Relaxed structures from a DFT study of F on N's site at the threading screw (c-type) dislocation in GaN (P63mc)

They can include metastable forms and reference structures, such as a clean host or a free molecule. Learned potentials proposed many of the starting structures, and made any amorphous part.

The defect in the dipole's cell (FGa336N335), relaxed in r2SCAN:
672
Lattice="17.5781 -19.2567 2.5678 20.6375 19.2567 -2.5087 0 0 10.3674" pbc="T T T"
N 15.38 13.295 -1.408
N 16.965 10.53 -1.346
N 23.309 10.567 -1.299
N 24.893 13.34 -1.292
N 20.138 10.548 -1.245
N 18.549 13.305 -1.202
N 21.722 13.324 -1.167
N 20.12 16.08 -0.964
N 23.293 16.096 -0.998
Ga 13.748 8.696 -0.922
Ga 26.493 8.77 -0.868
Ga 15.344 11.449 -0.811
Ga 15.341 5.947 -0.659
Ga 24.895 6 -0.652
Ga 16.937 8.7 -0.687
Ga 23.317 8.735 -0.657
Ga 24.914 11.493 -0.727
Ga 20.129 8.716 -0.596
Ga 18.534 11.455 -0.626
Ga 21.725 11.472 -0.598
Ga 16.935 14.201 -0.592
Ga 18.535 5.961 -0.505
Ga 21.721 5.979 -0.5
Ga 20.125 14.21 -0.472
Ga 23.317 14.227 -0.514
N 4.251 3.241 -0.258
Ga 16.949 3.21 -0.324
Ga 20.134 3.223 -0.269
Ga 23.299 3.243 -0.323
Ga 18.517 16.95 -0.264
Ga 21.703 16.964 -0.237
Ga 12.199 0.461 0.02
Ga 15.386 0.465 -0.006
Ga 18.569 0.467 0.009
Ga 21.74 0.479 0.023
Ga 24.887 0.505 0.008
N 32.856 3.214 0.014
N 7.496 3.23 0.054
N 9.265 0.388 0.232
Ga 2.636 2.287 0.223
Ga 5.829 2.286 0.348
Ga 23.385 -2.267 0.387
Ga 34.487 2.238 0.376
N 28.254 -3.168 0.476
Ga 13.828 -2.283 0.483
N 9.051 5.948 0.498
N 31.218 5.958 0.506
Ga 26.567 -2.242 0.615
Ga 31.238 2.283 0.569
N 10.618 8.7 0.69
Ga 24.983 -5.018 0.781
N 8.949 -3.142 0.776
N 10.739 3.212 0.805
N 29.531 3.246 0.793
N 29.653 8.735 0.754
N 7.43 -5.917 0.923
Ga 12.246 -5.02 0.911
Ga 10.636 -2.242 0.938
Ga 9.05 2.385 0.869
Ga 7.393 5.031 0.868
Ga 32.875 5.027 0.859
N 12.22 5.941 0.969
N 28.053 5.988 0.981
N 13.791 8.692 1.033
Ga 10.652 -7.763 1.149
Ga 26.569 -7.782 1.074
N 31.377 -3.171 1.123
Ga 8.984 7.777 1.145
N 26.475 8.745 1.087
N 15.39 11.432 1.142
Ga 28.154 -5 1.177
N 24.894 11.503 1.228
N 5.814 -3.16 1.313
N 15.37 5.916 1.297
N 24.893 5.961 1.302
N 16.962 8.681 1.267
N 23.308 8.724 1.296
N 18.554 11.454 1.327
Ga 29.739 -7.792 1.436
Ga 9.065 -4.979 1.366
N 13.799 3.134 1.437
N 26.481 3.176 1.387
Ga 10.581 5.022 1.387
Ga 29.703 5.063 1.417
N 18.549 5.929 1.449
N 20.136 8.702 1.358
N 21.723 11.479 1.355
N 16.982 14.205 1.36
N 23.308 14.255 1.441
Ga 7.474 -7.758 1.506
N 34.529 -3.182 1.491
Ga 29.731 -2.207 1.508
N 21.725 5.947 1.454
Ga 12.161 7.783 1.532
N 20.139 14.232 1.482
N 16.97 3.162 1.633
N 23.325 3.184 1.633
Ga 28.104 7.829 1.58
Ga 13.755 10.531 1.638
Ga 31.327 -5.038 1.666
N 7.164 -0.37 1.66
N 28.246 0.378 1.726
N 20.15 3.177 1.687
Ga 26.517 10.58 1.728
N 18.554 16.986 1.689
N 21.716 17.001 1.717
Ga 5.875 -5.025 1.785
N 1.026 -0.41 1.84
N 4.166 -0.389 1.799
N 32.879 -0.383 1.768
Ga 15.344 7.778 1.836
Ga 15.369 13.248 1.824
Ga 7.398 -2.25 1.887
N 36.071 -0.418 1.893
N 15.415 0.392 1.95
Ga 28.122 2.31 1.925
Ga 13.749 5.024 1.866
Ga 26.515 5.063 1.853
Ga 24.922 7.817 1.866
Ga 16.949 10.521 1.885
Ga 23.33 10.563 1.931
Ga 24.927 13.324 1.937
N 29.55 -0.275 2.015
N 12.252 0.287 1.975
N 18.59 0.416 1.965
N 21.776 0.424 1.98
N 24.979 0.416 1.97
Ga 18.541 7.787 1.998
Ga 21.733 7.804 2.009
Ga 20.139 10.542 1.986
Ga 18.547 13.275 2.027
Ga 32.906 -2.297 2.094
Ga 12.229 2.217 2.053
Ga 16.946 5.038 2.099
Ga 23.33 5.061 2.103
Ga 21.733 13.301 2.063
N 18.615 -16.023 2.24
Ga 4.249 -2.277 2.182
N 2.622 2.352 2.179
Ga 20.14 5.049 2.17
Ga 23.323 16.059 2.229
N 15.407 -16.032 2.289
N 17.018 -2.339 2.28
N 20.21 -2.328 2.265
N 23.414 -2.324 2.346
Ga 8.807 0.343 2.306
Ga 15.379 2.285 2.318
Ga 24.93 2.314 2.309
N 34.464 2.335 2.324
N 5.806 2.381 2.297
Ga 20.131 16.037 2.265
N 13.839 -2.363 2.435
Ga 18.561 2.297 2.402
Ga 21.746 2.307 2.408
N 16.998 -13.292 2.496
N 20.21 -13.285 2.504
N 18.614 -5.073 2.486
N 21.813 -5.064 2.534
N 13.786 -13.29 2.645
N 18.606 -10.551 2.603
N 17.01 -7.815 2.63
N 20.212 -7.809 2.615
N 15.42 -5.082 2.586
N 26.647 -2.343 2.592
Ga 34.478 0.429 2.645
Ga 37.656 0.449 2.647
Ga 2.602 0.462 2.58
Ga 5.718 0.475 2.579
Ga 31.383 0.538 2.597
N 31.257 2.421 2.596
N 23.424 -13.29 2.686
N 15.4 -10.555 2.683
N 21.814 -10.547 2.68
N 25.011 -5.052 2.737
Ga 17.007 -0.456 2.702
Ga 20.184 -0.448 2.708
Ga 23.374 -0.435 2.739
Ga 17.023 -16.98 2.787
N 13.812 -7.817 2.798
N 23.414 -7.802 2.752
Ga 13.847 -0.461 2.753
Ga 26.582 -0.434 2.761
N 8.964 2.269 2.825
N 7.422 5.059 2.822
N 32.849 5.089 2.807
N 25.015 -10.552 2.912
N 12.197 -10.539 2.92
N 12.234 -5.091 2.863
N 10.681 -2.422 2.898
N 26.602 -7.801 3.03
Ga 18.618 -3.203 2.98
Ga 21.805 -3.192 3.017
Ga 4.203 3.213 2.969
Ga 15.415 -14.233 3.117
Ga 18.606 -14.223 3.052
Ga 21.793 -14.221 3.141
N 10.61 -7.769 3.106
N 28.201 -5.069 3.134
Ga 15.446 -3.212 3.068
Ga 10.718 -0.535 3.106
N 9.03 7.765 3.103
Ga 17.014 -11.474 3.234
Ga 20.201 -11.467 3.235
Ga 17.029 -5.963 3.204
Ga 20.21 -5.953 3.182
Ga 25.004 -3.169 3.189
Ga 32.887 3.195 3.186
Ga 15.43 -8.722 3.343
Ga 18.614 -8.715 3.255
Ga 21.798 -8.708 3.32
Ga 23.393 -5.943 3.309
N 9.012 -4.989 3.327
Ga 7.378 3.179 3.267
N 10.626 4.969 3.349
Ga 13.827 -11.471 3.39
Ga 23.384 -11.468 3.398
N 29.784 -7.805 3.393
Ga 13.855 -5.975 3.386
Ga 12.304 -3.24 3.366
N 29.923 -2.493 3.45
N 29.642 5.036 3.359
Ga 24.975 -8.713 3.534
N 7.433 -7.75 3.464
N 12.203 7.748 3.49
N 28.067 7.805 3.531
Ga 12.239 -8.703 3.577
Ga 26.559 -5.954 3.601
N 31.415 -5.099 3.613
N 13.789 10.521 3.594
Ga 10.649 -11.463 3.698
Ga 10.657 -5.931 3.731
N 5.845 -4.978 3.743
Ga 28.194 -3.241 3.699
Ga 8.979 5.924 3.722
Ga 31.302 5.957 3.735
N 26.486 10.571 3.682
N 7.431 -2.17 3.846
N 13.795 4.982 3.824
N 26.463 5.048 3.803
N 15.376 7.758 3.792
N 24.894 7.805 3.819
N 16.967 10.526 3.838
N 15.382 13.287 3.776
Ga 9.063 -8.688 3.913
Ga 28.149 -8.717 3.862
N 28.007 2.287 3.873
Ga 10.572 8.697 3.918
N 20.143 10.543 3.938
N 23.313 10.562 3.884
N 24.897 13.331 3.892
Ga 29.748 -5.974 4.021
Ga 9.081 -3.163 3.981
N 33.004 -2.302 4.041
N 12.242 2.174 3.998
Ga 10.566 3.136 3.998
Ga 29.688 3.211 3.991
N 18.553 7.774 3.951
N 21.726 7.791 3.961
Ga 29.704 8.727 3.984
N 18.558 13.293 3.981
N 21.726 13.32 4.017
N 4.257 -2.231 4.138
Ga 29.744 -0.701 4.074
N 16.966 5.008 4.053
N 20.14 5.024 4.123
N 23.307 5.039 4.055
Ga 7.479 -5.925 4.15
Ga 12.153 5.929 4.196
Ga 28.102 5.983 4.198
N 20.125 16.076 4.22
N 23.296 16.093 4.185
N 15.384 2.244 4.272
N 24.888 2.287 4.26
Ga 13.748 8.694 4.262
Ga 26.515 8.737 4.313
Ga 31.392 -3.311 4.362
N 18.561 2.262 4.356
N 21.733 2.275 4.361
Ga 15.345 11.444 4.373
Ga 5.897 -3.173 4.538
N 31.356 0.331 4.508
N 2.648 0.502 4.532
N 5.851 0.536 4.512
Ga 15.343 5.945 4.525
Ga 24.92 5.99 4.531
Ga 16.939 8.697 4.497
Ga 23.325 8.729 4.527
Ga 24.922 11.481 4.456
N 34.506 0.474 4.597
N 37.68 0.489 4.6
Ga 26.516 3.261 4.609
Ga 20.134 8.712 4.589
Ga 18.538 11.447 4.559
Ga 21.73 11.468 4.586
Ga 16.945 14.181 4.593
N 17.012 -16.919 4.744
Ga 34.533 -3.253 4.714
N 13.779 -0.51 4.71
N 16.98 -0.493 4.657
N 20.163 -0.483 4.662
N 23.322 -0.477 4.691
N 26.412 -0.478 4.716
Ga 13.743 3.197 4.66
Ga 18.539 5.959 4.679
Ga 21.731 5.976 4.683
Ga 20.129 14.206 4.712
Ga 23.321 14.223 4.67
N 18.603 -3.228 4.935
Ga 7.508 -0.402 4.899
Ga 28.031 0.503 4.932
N 4.25 3.241 4.926
Ga 16.953 3.21 4.86
Ga 20.144 3.222 4.915
Ga 23.328 3.243 4.858
Ga 18.52 16.944 4.914
Ga 21.706 16.962 4.946
N 18.604 -14.175 5.007
N 15.396 -3.233 5.025
N 21.81 -3.222 4.974
Ga 32.928 -0.566 5.023
Ga 4.26 -0.448 5.033
N 15.403 -14.184 5.073
N 21.801 -14.166 5.095
N 20.215 -5.965 5.136
N 25.022 -3.216 5.15
Ga 1.06 -0.463 5.068
Ga 36.092 -0.481 5.117
N 10.466 -0.406 5.086
N 32.825 3.214 5.136
N 17.005 -11.444 5.188
N 20.208 -11.438 5.189
N 18.611 -8.705 5.208
N 17.008 -5.968 5.159
Ga 12.199 0.46 5.204
Ga 15.386 0.465 5.177
Ga 18.57 0.468 5.193
Ga 21.743 0.481 5.207
Ga 24.89 0.512 5.189
N 7.496 3.23 5.238
N 13.804 -11.443 5.345
N 15.405 -8.706 5.297
N 21.816 -8.704 5.274
N 13.798 -5.963 5.343
N 23.423 -5.963 5.266
N 12.169 -3.206 5.329
N 23.411 -11.449 5.352
N 9.265 0.388 5.416
Ga 2.634 2.287 5.406
Ga 15.425 -16.067 5.521
Ga 18.604 -16.052 5.469
N 12.199 -8.7 5.533
N 25.017 -8.718 5.49
Ga 17.01 -2.286 5.509
Ga 20.199 -2.28 5.492
Ga 5.828 2.287 5.531
Ga 34.454 2.253 5.527
N 26.622 -5.959 5.56
Ga 23.388 -2.265 5.571
Ga 17.011 -13.305 5.725
Ga 20.194 -13.296 5.733
N 10.606 -11.459 5.655
N 10.592 -5.933 5.69
Ga 18.614 -5.036 5.715
N 28.252 -3.177 5.657
Ga 13.828 -2.284 5.667
N 9.051 5.949 5.682
N 31.23 5.972 5.692
Ga 18.607 -10.546 5.833
N 28.197 -8.732 5.82
Ga 20.206 -7.788 5.845
Ga 15.429 -5.039 5.816
Ga 21.801 -5.029 5.763
Ga 26.571 -2.239 5.8
Ga 31.386 2.039 5.781
Ga 13.835 -13.303 5.882
Ga 23.377 -13.302 5.912
Ga 15.424 -10.548 5.914
Ga 21.793 -10.543 5.909
N 9.02 -8.695 5.869
Ga 17.02 -7.793 5.861
N 10.619 8.703 5.874
N 29.656 8.734 5.94
Ga 13.835 -7.79 6.029
Ga 23.392 -7.786 5.981
N 29.789 -5.963 5.978
Ga 24.984 -5.017 5.965
N 8.949 -3.144 5.96
N 10.739 3.212 5.989
N 29.731 3.161 5.977
Ga 32.862 4.993 6.016
Ga 24.979 -10.553 6.14
Ga 12.24 -10.542 6.145
N 7.431 -5.922 6.106
Ga 12.245 -5.022 6.095
Ga 10.636 -2.243 6.122
Ga 9.05 2.385 6.053
Ga 7.393 5.032 6.052
N 28.067 5.964 6.143
N 12.221 5.942 6.152
N 13.791 8.694 6.217
Ga 10.651 -7.766 6.333
Ga 26.569 -7.783 6.259
N 31.38 -3.186 6.298
Ga 8.985 7.778 6.329
N 26.481 8.737 6.265
N 15.39 11.436 6.327
Ga 28.154 -5.001 6.363
N 24.896 11.5 6.41
Ga 9.064 -4.981 6.549
N 5.816 -3.162 6.496
Ga 29.717 5.015 6.543
N 15.37 5.916 6.481
N 24.906 5.956 6.487
N 16.962 8.682 6.451
N 20.137 8.702 6.542
N 23.311 8.721 6.48
N 18.553 11.457 6.512
N 21.724 11.478 6.539
N 16.979 14.215 6.548
Ga 29.738 -7.795 6.62
N 13.8 3.134 6.621
N 26.531 3.177 6.563
Ga 10.581 5.023 6.571
N 18.551 5.929 6.633
N 21.729 5.945 6.638
N 23.308 14.253 6.624
Ga 7.477 -7.765 6.69
N 34.545 -3.216 6.67
Ga 29.742 -2.215 6.702
Ga 12.162 7.785 6.716
Ga 28.11 7.811 6.746
N 20.139 14.232 6.665
Ga 31.326 -5.048 6.846
N 7.164 -0.371 6.843
N 16.973 3.162 6.817
N 23.341 3.183 6.814
Ga 13.755 10.534 6.822
N 28.246 0.369 6.9
N 20.156 3.177 6.87
Ga 26.519 10.574 6.908
N 18.553 16.987 6.869
N 21.716 17 6.9
Ga 5.876 -5.028 6.968
N 32.963 -0.502 6.977
N 1.031 -0.411 7.023
N 4.167 -0.39 6.982
Ga 13.749 5.025 7.05
Ga 26.533 5.057 7.035
Ga 15.344 7.779 7.02
Ga 24.927 7.814 7.047
Ga 15.367 13.255 7.008
Ga 7.398 -2.251 7.071
N 36.089 -0.42 7.073
N 15.416 0.392 7.133
N 18.591 0.416 7.149
Ga 28.19 2.3 7.069
Ga 16.948 10.523 7.069
Ga 23.331 10.561 7.114
Ga 24.927 13.322 7.12
N 29.528 -0.299 7.2
N 12.252 0.287 7.159
N 21.779 0.424 7.164
N 24.983 0.417 7.152
Ga 12.23 2.217 7.237
Ga 18.541 7.787 7.181
Ga 21.735 7.803 7.192
Ga 20.138 10.543 7.169
Ga 18.543 13.281 7.212
Ga 21.733 13.301 7.246
Ga 32.925 -2.359 7.306
Ga 16.947 5.038 7.282
Ga 23.336 5.059 7.284
N 18.612 -16.024 7.425
Ga 4.25 -2.279 7.366
N 20.212 -2.327 7.449
N 2.619 2.351 7.362
Ga 20.143 5.049 7.353
Ga 20.129 16.037 7.447
Ga 23.323 16.058 7.413
N 15.402 -16.036 7.481
N 17.019 -2.339 7.464
N 23.417 -2.321 7.53
Ga 8.807 0.343 7.49
Ga 15.381 2.285 7.502
Ga 24.954 2.314 7.48
N 34.419 2.331 7.507
N 5.804 2.38 7.481
N 13.839 -2.363 7.618
Ga 31.461 0.617 7.59
Ga 18.564 2.297 7.585
Ga 21.755 2.307 7.589
N 16.996 -13.293 7.681
N 20.21 -13.285 7.689
N 18.615 -5.073 7.669
N 21.815 -5.063 7.717
N 13.783 -13.297 7.84
N 18.605 -10.551 7.787
N 17.01 -7.815 7.814
N 20.213 -7.808 7.799
N 15.42 -5.082 7.769
N 26.653 -2.333 7.778
Ga 34.487 0.402 7.823
Ga 37.662 0.444 7.834
Ga 2.604 0.461 7.763
Ga 5.719 0.475 7.763
N 23.424 -13.289 7.87
N 15.399 -10.556 7.868
N 21.814 -10.546 7.864
N 23.415 -7.8 7.936
N 25.014 -5.048 7.92
Ga 13.847 -0.461 7.937
Ga 17.008 -0.455 7.886
Ga 20.186 -0.447 7.892
Ga 23.378 -0.432 7.922
Ga 26.588 -0.423 7.943
Ga 17.019 -16.982 7.97
N 13.812 -7.816 7.982
N 12.234 -5.091 8.047
N 8.964 2.269 8.008
N 7.421 5.06 8.005
N 32.811 5.064 7.985
N 12.197 -10.536 8.102
N 25.016 -10.55 8.096
N 10.681 -2.422 8.082
Ga 18.605 -14.224 8.235
N 26.605 -7.795 8.215
Ga 18.619 -3.203 8.163
Ga 21.808 -3.19 8.2
Ga 4.202 3.212 8.152
Ga 15.413 -14.235 8.301
Ga 21.792 -14.22 8.325
N 10.61 -7.769 8.29
N 28.208 -5.049 8.323
Ga 15.446 -3.211 8.252
Ga 10.718 -0.535 8.289
N 9.031 7.766 8.287
Ga 17.013 -11.475 8.417
Ga 20.201 -11.467 8.419
Ga 18.614 -8.715 8.438
Ga 17.029 -5.963 8.388
Ga 20.211 -5.953 8.365
Ga 25.01 -3.165 8.371
Ga 15.43 -8.723 8.526
Ga 21.799 -8.707 8.504
Ga 23.396 -5.941 8.492
N 9.012 -4.99 8.51
Ga 12.304 -3.24 8.549
Ga 7.377 3.179 8.45
Ga 32.945 3.231 8.457
N 10.626 4.969 8.533
N 29.527 5.168 8.508
Ga 13.823 -11.475 8.57
Ga 23.385 -11.467 8.581
N 7.433 -7.751 8.647
N 29.785 -7.8 8.577
Ga 13.855 -5.974 8.57
F 30.93 2.955 8.562
Ga 24.978 -8.709 8.717
N 29.942 -2.446 8.655
N 12.203 7.75 8.674
N 28.036 7.866 8.703
Ga 12.24 -8.703 8.76
Ga 26.566 -5.945 8.784
N 31.416 -5.087 8.797
N 13.79 10.524 8.777
Ga 10.651 -11.464 8.886
Ga 10.657 -5.931 8.914
N 5.845 -4.978 8.926
Ga 28.213 -3.213 8.885
Ga 8.978 5.925 8.906
Ga 31.248 5.956 8.917
N 26.476 10.593 8.863
Ga 28.151 -8.714 9.046
N 7.431 -2.171 9.029
N 27.892 2.266 9.024
N 13.794 4.983 9.008
N 26.441 5.058 8.998
N 15.375 7.76 8.975
N 24.886 7.814 9.003
Ga 9.063 -8.688 9.096
N 18.55 7.776 9.134
N 21.72 7.794 9.145
Ga 10.572 8.698 9.101
Ga 29.751 -5.967 9.204
Ga 9.081 -3.163 9.164
Ga 29.796 -0.599 9.194
N 12.241 2.175 9.181
Ga 10.565 3.136 9.181
N 16.964 5.009 9.236
N 23.293 5.039 9.237
Ga 29.696 8.74 9.165
Ga 7.478 -5.925 9.334
N 32.991 -2.279 9.259
N 4.256 -2.232 9.321
Ga 29.262 3.497 9.337
N 20.134 5.025 9.306
N 24.836 2.273 9.434
Ga 12.152 5.93 9.379
Ga 28.032 6.084 9.395
N 15.381 2.244 9.455
N 18.554 2.261 9.539
N 21.715 2.271 9.542
Ga 31.387 -3.299 9.558
N 31.39 0.541 9.592
Ga 5.897 -3.173 9.721
N 2.649 0.501 9.716
N 5.851 0.536 9.695
N 16.979 -0.493 9.841
N 20.161 -0.485 9.846
N 34.52 0.48 9.778
N 37.681 0.488 9.787
Ga 13.741 3.197 9.843
Ga 26.425 3.256 9.803
N 17.002 -16.922 9.928
Ga 34.527 -3.236 9.905
N 13.778 -0.51 9.893
N 23.319 -0.481 9.875
N 26.419 -0.478 9.904
N 18.602 -3.229 10.119
Ga 7.508 -0.402 10.082
Ga 28.04 0.498 10.129
N 18.598 -14.176 10.19
N 15.395 -3.234 10.208
N 21.808 -3.224 10.157
Ga 32.887 -0.48 10.163
Ga 4.26 -0.449 10.216
N 15.391 -14.188 10.258
N 21.799 -14.166 10.278
N 17.007 -5.97 10.342
N 20.214 -5.966 10.32
N 25.021 -3.217 10.332
Ga 1.061 -0.464 10.253
Ga 36.092 -0.485 10.302
N 10.466 -0.406 10.27
N 17.001 -11.447 10.371
N 20.206 -11.439 10.372
N 18.609 -8.706 10.392
N 23.423 -5.963 10.449
N 13.794 -11.447 10.527
N 23.41 -11.449 10.536
N 15.403 -8.709 10.481
N 21.816 -8.705 10.458
N 13.797 -5.964 10.526
N 12.169 -3.205 10.513
Ga 15.418 -16.071 10.702
Ga 18.601 -16.053 10.652
N 12.198 -8.701 10.717
N 25.018 -8.717 10.674
N 26.624 -5.956 10.743
Ga 17.01 -2.286 10.693
Ga 20.197 -2.282 10.676
N 10.6 -11.456 10.844
Ga 17.004 -13.308 10.909
Ga 20.191 -13.297 10.917
N 10.593 -5.93 10.874
Ga 18.613 -5.037 10.899
Ga 21.8 -5.031 10.946
Ga 18.605 -10.548 11.017
N 28.198 -8.729 11.004
Ga 17.018 -7.794 11.044
Ga 20.205 -7.79 11.028
Ga 15.428 -5.039 11
Ga 13.819 -13.303 11.056
Ga 23.376 -13.302 11.096
Ga 15.419 -10.552 11.097
Ga 21.792 -10.544 11.093
N 9.019 -8.685 11.053
Ga 13.833 -7.791 11.212
Ga 23.392 -7.786 11.164
N 29.793 -5.957 11.161
Ga 24.979 -10.553 11.323
Ga 12.234 -10.542 11.331
